Ca₂Hf₂Ni₁₁Pd (I4/mmm, no. 139)
functional: DFT (PBEsol)
volume: 13 Å³ per atom

Nb₅Mo (P4/mmm, no. 123)
functional: MACE-MPA-0 (machine-learned potential)
volume: 18 Å³ per atom